ordered Hf₀.₅Ti₀.₅S₂ [P2/m] by r2SCAN+rVV10 => volume 21 A^3/atom